First-principles data

HSE06 run on PtBi2 intermetallic in P-3m1, neutral platinum vacancy, 27-atom host supercell finished: density of states within about 0.4 eV of the Fermi level = 0.488 states/eV per atom
rVV10 run on TaSe2 in P-6m2, Ti substituting for Ta (site 2 of 3), 1 in 16 finished: density of states within about 0.4 eV of the Fermi level = 0.675 states/eV per atom
r2SCAN run on Ni5Al2In in Cmmm finished: density of states within about 0.4 eV of the Fermi level = 0.450 states/eV per atom, energy of mixing from Ni5Al3 and Ni5In3 in the Cmmm structure = 46.90 meV/atom
optB86b-vdW run on silver palladium indium antimonide Ag4Pd2InSb in Immm finished: density of states within about 0.4 eV of the Fermi level = 0.373 states/eV per atom
PBEsol run on TiMo3 in Immm finished: density of states within about 0.4 eV of the Fermi level = 0.696 states/eV per atom, shear modulus (Hill average) = 91.40 GPa, Young's modulus (Hill average) = 242.6 GPa, Poisson's ratio (Hill average) = 0.327, longitudinal speed of sound in a polycrystal = 6.239 km/s, transverse speed of sound in a polycrystal = 3.164 km/s
LDA run on Sc3AsS2 in P-3m1, P substituting for As, 1 in 4 finished: density of states within about 0.4 eV of the Fermi level = 0.458 states/eV per atom
mBEEF run on Y2IrNi in Fm-3m, neutral Ni vacancy, 32-atom cell finished: density of states within about 0.4 eV of the Fermi level = 0.529 states/eV per atom
PBEsol run on scandium osmium germanide ScOsGe in P-62m, neutral hydrogen at an interstitial site, 27-atom host supercell finished: density of states within about 0.4 eV of the Fermi level = 0.306 states/eV per atom
WC run on La5Ni5Cu2 in C2/m, Ca substituting for La (11-fold site), 1 in 15 finished: density of states within about 0.4 eV of the Fermi level = 0.699 states/eV per atom
r2SCAN run on magnesium platinum phosphide MgPtP in Pmc2_1 finished: density of states within about 0.4 eV of the Fermi level = 0.209 states/eV per atom
MN12-SX run on Cr2C in I4/mcm finished: density of states within about 0.4 eV of the Fermi level = 0.509 states/eV per atom
r2SCAN run on La3N2S in P-3m1, neutral nitrogen vacancy, 24-atom host supercell finished: density of states within about 0.4 eV of the Fermi level = 0.394 states/eV per atom
optB88-vdW run on platinum palladium telluride Pt3PdTe8 in C2/m, neutral tellurium vacancy (site 2 of 3), 36-atom host supercell finished: density of states within about 0.4 eV of the Fermi level = 0.422 states/eV per atom
r2SCAN run on ScFe4Ga intermetallic in F-43m, tungsten dopant on a scandium site, substitution level 1/4 finished: density of states within about 0.4 eV of the Fermi level = 0.770 states/eV per atom, spin polarisation near the Fermi level = -24.30 %, net spin moment of the cell = 33.71 μB, largest spin moment on one atom = 2.509 μB
r2SCAN+rVV10 run on LaPdGeP in P4/nmm, neutral lanthanum vacancy, 32-atom host supercell finished: density of states within about 0.4 eV of the Fermi level = 0.480 states/eV per atom
r2SCAN run on lanthanum cobalt boride LaCo2B2 in I4/mmm finished: density of states within about 0.4 eV of the Fermi level = 0.407 states/eV per atom